Simulation summary

## melt-quenched amorphous InGaZnO4 (quench rate 3 K/ps), O atom (bonded to 3 In and 1 Ga at 1.94 to 2.27 Å), defect-free quenched configuration #1
r2SCAN with semicore states results
remark: such values missed their lab check; a learned potential made the glass
¹⁷O quadrupolar coupling constant C_Q: 2.81 MHz